First-principles data

Al4ZrSiO10 [Amm2, #38]; r²SCAN (remark: doubtful: the cell and its end members may not have kept one structure); energy of mixing from Al2SiO5 and Al2ZrO5 in the Cmcm structure 23.28 meV/atom